Formula  Case  Functional  Remark  Quadrupole interaction constant C_Q of the ⁷¹Ga nucleus [MHz]
Ga$_{2}$O$_{3}$ (amorphous)  Ga atom (bonded to 4 O; to 5 O without the defect; 3.24 Å from the defect) at interstitial H (charge -1; as a hydroxyl; nearest metals Ga at 2.4 Å, Ga at 2.4 Å, Ga at 2.5 Å, Ga at 2.8 Å and Ga at 3.2 Å)  HSE06 on r²SCAN geometries  such values missed their lab check; a learned potential made the glass; metals trap two of the electrons, and in HSE06 such forms are almost never as stable as charge +1; includes a lasting rearrangement of the glass; the sign means little, as η is near 1  19.9
amorphous oxide of Ga and Zn in the atomic ratio 1:1  Ga atom (bonded to 5 O at 1.86 to 2.11 Å), pristine structure from quench run 2  r²SCAN with semicore states  such values missed their lab check; a learned potential made the glass  -16.4
InGaZnO$_{4}$ (amorphous)  Ga atom (bonded to 4 O; 2.57 Å from the defect) at interstitial H (charge -1; as a hydroxyl; nearest metals Ga at 2.6 Å, Zn at 2.6 Å, Zn at 2.7 Å, In at 3.0 Å and Ga at 3.2 Å)  HSE06 on r²SCAN geometries  such values missed their lab check; a learned potential made the glass; it may ionize in a larger cell; metals trap two of the electrons, and in HSE06 such forms are almost never as stable as charge +1; includes a lasting rearrangement of the glass  -15.4
In-Ga-Zn oxide (amorphous, 1:3:2 metal atomic ratio)  Ga atom (bonded to 5 O at 1.86 to 2.02 Å), pristine structure from quench run 3  r²SCAN with semicore states  such values missed their lab check; a learned potential made the glass  25.3